DFT results

Within GGA-PBEsol, PbSWO6 in P3 (on the lattice of BaSWO6) is found to have an average nearest-neighbor distance of 1.741 angstrom and an average Pb-site bond length (9 nearest neighbors) of 2.843 angstrom.
BaAgSeF in P4/nmm (+1% uniaxial strain along [100]) was studied in r²SCAN, where its average volume per atom equals 22.6 Å3/atom.
Within GGA-PBEsol, Sn3NO4F3 in R3 (at 2.5 GPa) (remark: without LO-TO splitting) is found to have a maximum zone-center phonon frequency (no LO-TO splitting) of 1334 1/cm.
Within HSE, chalcopyrite zinc silicon diphosphide in I-42d is found to have a computed smallest direct gap of 2.006 eV. When ZnSiP2 (I-42d) is measured, the smallest direct gap is 2.96 eV (298 K).
Ca2La4CoNi3 in Cm (+2% biaxial strain in the (001) plane, other dimensions held) was studied in PET-OMat-S (machine-learned potential) (remark: without LO-TO splitting), where its maximum zone-center phonon frequency (no LO-TO splitting) equals 150 1/cm.
Within WC, Ba3STe2 in P-3m1 is found to have a computed smallest direct gap of 1.858 eV.
BSi2As in I-42d (+0.75% biaxial strain in the (001) plane) was studied in HSE (remark: without LO-TO splitting), where its maximum zone-center phonon frequency (no LO-TO splitting) equals 760 1/cm.
Within PBEsol+DMFT, TaCoGe in P4/nmm is found to have a largest screened d-shell local moment in the paramagnetic phase of 0.128 μ_B, a largest instantaneous d-electron local moment of 1.394 μ_B and a m*/m_band of 1.207.
Within SOGGA, Nb3MoRu2 in Cmmm (+1.5% biaxial strain in the (001) plane, other dimensions held) is found to have a mean density of states in a window of roughly ±0.2 eV centred on EF of 0.766 states/eV per atom, a strain energy per atom of 11.22 meV/atom and a direction-averaged in-plane stress σip (positive for tension) of 8.153 GPa.
Within GGA-PBEsol, Ti3InO in Pm-3m is found to have a net magnetic moment μ of 0.26 μ_B/atom.
Within r²SCAN, Mg2ZnO3 in P-6m2 is found to have a length of lattice vector a of 3.475 angstrom, a unit cell dimension c of 12.71 angstrom, a ρ of 4.046 g/cm^3, an average nearest-neighbor distance of 2.007 angstrom, a min. Mg–1NN distance of 2.007 angstrom and a distance from Mg to its farthest first-shell neighbor of 2.130 angstrom.
CdHg2ZnTe4 in P-4m2 was studied in PET-OMat-S (machine-learned potential) (remark: without LO-TO splitting), where its maximum zone-center phonon frequency (no LO-TO splitting) equals 164 1/cm.